Computed values

r2SCAN run on Ru4Ge3Si (R3) finished: formation energy = -0.36 eV/atom
PET-OMat-S (machine-learned potential) run on Nb6CN5 (P2/m, monoclinic) finished: formation energy = -0.87 eV/atom